First-principles data

r2SCAN+rVV10 gives rock salt ZnO with La on 4.17% of the cation sites and compensating vacancies on 2.08% of the cation sites (stress-free, one quasi-random Zn45La2O48 cell) an average QTAIM atomic charge of La of 2.06 e, an average QTAIM atomic charge of Zn of 1.33 e and an average QTAIM atomic charge of O of -1.33 e.
r2SCAN+rVV10 gives lanthanum-doped tetragonal HfO2 (P42/nmc) with a dopant cation fraction of 12.5%, compensating oxygen vacancies at a site fraction of 3.12% and the dopants filling neighboring cation planes one by one along the polar phase's c direction (variable-cell relaxation to zero stress, Hf28La4O62 supercell) (remark: the tetragonal cell is distorted, and is tetragonal only on average) an average QTAIM atomic charge of La of 2.16 e, an average QTAIM atomic charge of Hf of 2.73 e and an average QTAIM atomic charge of O of -1.37 e.
r2SCAN+rVV10 predicts that t-phase ZrO2 (P42/nmc) with 12.5% La (cation-site basis) and 3.12% compensating O vacancies (O-site basis) (εxx = εyy = 0% referred to the polar phase's (001) plane, this phase's own lowest-energy orientation, one SQS realization, Zr28La4O62) has an average QTAIM atomic charge of La of 2.15 e.